crystal; case; functional; remark; result
dissociative (e,2e) reaction of gas-phase SiOF leading to neutral SiF and the O⁺ ion; -; r²SCAN-D4//ωB97X-D3(BJ); not checked against measurements; 0 K thermochemical threshold energy 19.59 eV
second transition state in the aqueous cleavage of the Si-O bond of Si(OSiH3)F2-OSiH3 (a cluster model of SiO2) by F⁻ with NH4⁺; "3 further explicit waters, etchant at 1 mol/L, its parts already together, associative path; at this point: Si-O forms"; B3LYP-D4/C-PCM; -; "silicon–oxygen separation along the bond to the leaving group 1.700 Å; imag. freq. (abs. value) 74 cm⁻¹; forming Si–O bond distance 2.685 Å; angle between the forming bond and the leaving-group bond 78 °"